## hexagonal YPdSn in P-62m, #189
MS1 results
remark: doubtful: it includes the strain energy of another functional's geometry
E_f: -1.1 eV atom⁻¹

## orthorhombic ordered Rb0.5Li0.5TaO3 in Pmm2, #25
hybrid DFT (HSE06) results
theoretical energy band gap: 3.7 eV

## K2SrSnTe4 in I-42m, +1.5% uniaxial strain along [100]
DFT (r2SCAN) results
remark: without LO-TO splitting
highest-frequency Γ mode without LO–TO splitting: 179 cm⁻¹

## Sr4Sc4In3Ga in I4mm, -1% uniaxial strain along [110]
optB88-vdW results
density of states within about 0.4 eV of the Fermi energy: 0.766 states/eV per atom

## trigonal ordered Rb0.5K1.5NaAs in P3m1, #156, -1% [11-20] uniaxial strain
PET-OMat-S (machine-learned potential) results
volume per atom: 35 Å³ per atom

## Al8PAs7 in R3m
hybrid DFT (HSE06) results
theoretical minimum vertical band gap: 2.836 eV

## trigonal Ga2AlAs3 in P-3m1, #164
GFN1-xTB (tight binding) results
C44: 34.91 GPa
VRH Poisson's ratio: 0.371
polycrystalline P-wave velocity: 4.153 km s⁻¹
S-wave velocity of the polycrystalline material: 1.882 km s⁻¹
θD from the mean sound velocity: 238.6 K

## orthorhombic IrPtCu2Al4 in Cmm2, #35
PET-OMat-S (machine-learned potential) results
lowest optical phonon frequency at Γ (imaginary shown as negative): 34.61 cm⁻¹